Calculated properties

CdHgSTe (space group R3m), ε_biax = -1.5% in the (0001) plane by Stillinger-Weber (force field) -> strain energy per atom 3.664 meV per atom, mean biaxial stress (tension positive) -1.347 GPa
AlB6Sb7 (space group Cm), -1.2% strain applied along the [100] axis by PET-OMAD-S+D3(BJ) (machine-learned potential) -> strain energy per atom 1.030 meV per atom, uniaxial stress (tension positive) -1.493 GPa